DFT results

r2SCAN+rVV10 predicts that the reaction O-AlCl2* + H → O-AlCl* + HCl (ligand's removal by a hydrogen atom; following O-H* + AlCl3 → O-AlCl2* + HCl; the grafted Al is bonded to one O and one OH of the surface) on α-cristobalite SiO2(101) with 4.9 single silanols per nm² (1.63 nm² cell) has a d(H–Cl) at the TS (bond formed) of 1.43 Å, a transition-state interatomic distance of the Al–Cl bond broken in the reaction of 2.61 Å and a minimum possible magnitude of the imaginary frequency at the saddle point of 182 cm^-1.